Simulation summary

compound  space group  theory  remark  mixing energy relative to BaAu$_{2}$P$_{4}$ and BaCu$_{2}$P$_{4}$ in the Fddd structure [meV/atom]
Ba$_{2}$CuAu$_{3}$P$_{8}$  C2  HSE06  doubtful: it includes the strain energy of another functional's geometry  0.344